rhombohedral TaVMoC2 (space group R3m) | r2SCAN+SOC | N(E) within ~0.4 eV of E_F: 0.577 states/eV per atom
trigonal La9Co2Sn3 (space group P-3m1), neutral tin vacancy defect (VSn) (site 1 of 2), 28-atom cell, from the pure elements | r2SCAN+rVV10 | defect formation energy: 4.15 eV
W2Rh9Ga (space group P4/mmm), In substituting for Ga, 1 in 4 | r2SCAN meta-GGA | N(E) within ~0.4 eV of E_F: 0.646 states/eV per atom
monoclinic NiAg8In5 (space group Pm), neutral indium vacancy defect (VIn) (site 5 of 5), 28-atom cell | GGA-PBEsol | N(E) within ~0.4 eV of E_F: 0.357 states/eV per atom
orthorhombic Ga2AlAsP2 (space group C222_1) | GGA-PBEsol | average high-frequency dielectric constant: 10.49 | static refractive index n(0) averaged over directions: 3.238
trigonal NbCo3 (space group P3m1), neutral cobalt vacancy defect (VCo) (site 3 of 5), 36-atom cell, Co-rich | MACE-MPA-0 (machine-learned potential) (remark: not the ground state) | defect formation energy: 1.59 eV
trigonal TlCrVI6(11-20) (space group P312), 3.5 Å film | DFT-LDA | total magnetic moment per atom: 0.67 μB/atom
trigonal SrInP (space group P3m1), neutral indium vacancy defect (VIn), 27-atom cell, from the pure elements | AM05 (remark: doubtful: it includes the strain energy of another functional's geometry) | defect formation energy: 1.30 eV
orthorhombic In3Al2Sb5(100) (space group Imm2), 9.0 Å film | HSE06 hybrid DFT | theoretical energy gap: 1.31 eV
tetragonal BaCuAs (space group I4_1md), arsenic-site phosphorus (PAs), 1 in 10 | r2SCAN+rVV10 | substitution energy E_sub: 0.07 eV
tetragonal BaMnRuP2(100) (space group I-4m2), 5.8 Å film | rMS-RPBEl | workfunction: 3.36 eV
Pt6Cu3NiAl6 (space group I4mm) | SOGGA11 | N(E) within ~0.4 eV of E_F: 0.383 states/eV per atom
NiPdCu4Zn6 (space group I4/mmm) | DFT-LDA | E_form: -0.22 eV per atom
sphalerite zinc telluride, zinc-site iridium (IrZn), 1 in 16 | r2SCAN meta-GGA | cell spin magnetic moment: 3 μB | highest spin magnetic moment among all atomic sites: 1.442 μB
tetragonal Ir8In (space group I4/mmm) | GGA-PBEsol | minimum optical phonon frequency ω_min at the Γ point (imaginary modes negative): 105.4 cm^-1
tetragonal LaPtAuSi2(100) (space group P4/nmm), 10.8 Å film | r2SCAN meta-GGA | workfunction: 4.11 eV
trigonal CdZn2S2Te (space group P3m1), neutral lithium in an interstitial position (Li(i)), 24-atom cell, from the pure elements | DFT-LDA (remark: doubtful: it includes the strain energy of another functional's geometry) | defect formation energy: -0.27 eV
tetragonal PdAu2In (space group I-4m2), neutral palladium-on-indium antisite (PdIn), 32-atom cell | r2SCAN meta-GGA | average outward breathing displacement of the defect's nearest neighbours: -0.024 Å | largest displacement magnitude among host-lattice atoms: 0.054 Å
tetragonal Ir3Pt (space group I4/mmm), neutral carbon in an interstitial position (C(i)), 32-atom cell, Pt-rich | rev-vdW-DF2 (remark: doubtful: it includes the strain energy of another functional's geometry) | defect formation energy: 2.34 eV
Au4Cu5Zn (space group C2/m), (010) surface, 5.8 Å film | BLYP (remark: doubtful: it includes the strain energy of another functional's geometry) | surface formation energy: 0.88 J m⁻²
GdSeO3Cl (space group Pnma) | HSE06 hybrid DFT | E_form: -2.08 eV per atom
hexagonal SrCaPd4In2 (space group P-6m2), neutral calcium-on-strontium antisite (CaSr), 32-atom cell, from the pure elements | PET-OMat-S (machine-learned potential) | defect formation energy: -0.02 eV
monoclinic CaNi2Ga (space group C2/m), calcium-site titanium (TiCa) (20-fold site), 1 in 9 | r2SCAN meta-GGA | N(E) within ~0.4 eV of E_F: 0.549 states/eV per atom | spin polarization ratio near the Fermi energy: 5.34 % | cell spin magnetic moment: 1.502 μB | highest spin magnetic moment among all atomic sites: 1.298 μB
Ga2AlP2Sb (space group Imm2), (100) surface, 8.0 Å film | r2SCAN+SOC | theoretical energy gap: 1.38 eV
Nb8Ru, thin film exposing the (101) face, about 9 Å thick ({310} on the underlying cubic axes), with Zr for the outermost Nb | HSE06 hybrid DFT | theoretical energy gap: 0.00 eV
monoclinic MoTlOCl4 (space group C2), two-dimensional crystal, 2 layers | rVV10 | total magnetic moment per atom: 0.14 μB/atom
orthorhombic cesium tribromocuprate(II) (space group C222_1), neutral copper vacancy defect (VCu), 40-atom cell | r2SCAN meta-GGA (remark: doubtful) | cell spin magnetic moment: 3 μB
hexagonal Co3Si (space group P6_3/mmc), silicon-site magnesium (MgSi), 1 in 6 | r2SCAN meta-GGA | spin polarization ratio near the Fermi energy: -62.59 % | cell spin magnetic moment: 24.62 μB | highest spin magnetic moment among all atomic sites: 1.515 μB
monoclinic Cd2Zn8Se3S5Te2 (space group C2) | DFT-LDA | hole eff. mass (directional harmonic avg.): 0.500 m₀
trigonal Ni2AgTe3 (space group P-3m1), neutral silver vacancy defect (VAg), 36-atom cell, from the pure elements | HSE06 hybrid DFT (remark: doubtful: it includes the strain energy of another functional's geometry) | defect formation energy: 0.21 eV
tetragonal PtNi3(100) (space group I4/mmm), 5.4 Å film | r2SCAN meta-GGA | surface formation energy: 2.42 J m⁻²
rhombohedral PdNiF6(11-20) (space group R-3), 7.4 Å film | PBEsol+U | ionization potential (IP): 8.19 eV